DFT results

Crystal, Symmetry, Case, Theory, Remark, Result
AlCu2Fe4Hf4In3Rh2, No. 42, (001)-plane biaxial strain: +1%, PBEsol, doubtful, magnetization M 0.1 μB/atom
Au5InS4 (gold indium sulfide), No. 2, -, PET-OMat-S (machine-learned potential), without LO-TO splitting, highest-frequency Γ mode without LO–TO splitting 343 1/cm
Ge2MoSi4W2, No. 42, -, PET-OMat-S (machine-learned potential), -, lowest ω_opt(Γ) (< 0 if imaginary) 116.7 1/cm
Li2Ta2SeTe3, P3m1, at 4 GPa, TASK, doubtful, reciprocal of the direction-averaged inverse hole effective mass 0.650 m_0
CSiTiV, No. 164, -2.4% [0001] uniaxial strain, r2SCAN, -, DOS within ~0.2 eV of E_F 0.433 states/eV per atom; E_strain 6.319 meV per atom; axial stress under uniaxial loading (tensile positive) -7.155 GPa
AgAsC2Mn4, No. 187, -, PBEsol, -, mean atomic volume 11 A^3/atom
Al3LaPd2RhY2, No. 38, -, PBEsol, -, mean atomic volume 20 A^3/atom
intermetallic Cd2ScPd3, No. 123, -, PBEsol, -, DOS within ~0.2 eV of E_F 0.352 states/eV per atom
In3Ga4SbAs6, Cm, +1% biaxial strain in the (001) plane, PBEsol, -, mean atomic volume 26 A^3/atom
Hf2TaGe2, P4/mbm, -, PBEsol, -, compression modulus 166 GPa
Cd4Hg3S6Se, No. 160, -, r2SCAN, -, mean atomic volume 26 A^3/atom
intermetallic Sr4AuCd3, No. 25, -, PBEsol, doubtful: it relaxed to a cell whose proportions differ from the given one's by over 8%, mean atomic volume 32 A^3/atom
CrCo3S6 (chromium cobalt sulfide), No. 148, -, PBEsol, -, formation energy from the elements -0.6 eV/atom
CaSnS2, P4/nmm, started as Pmn21, PBEsol, -, shear modulus (VRH average) 31.96 GPa; Young's modulus (Voigt–Reuss–Hill average) 81.42 GPa; second-order elastic constant C11 108.8 GPa; second-order elastic constant C12 55.29 GPa; second-order elastic constant C13 19.51 GPa
Pb2AlTaO6 (lead aluminum tantalum oxide), No. 123, "ordered, space group P4/mmm, 33% unlike pairs", HSE06, -, computed energy gap 2.6 eV
RuSn2, I4/mcm, -2.4% uniaxial strain along [100], PBEsol, -, computed energy gap 0.0 eV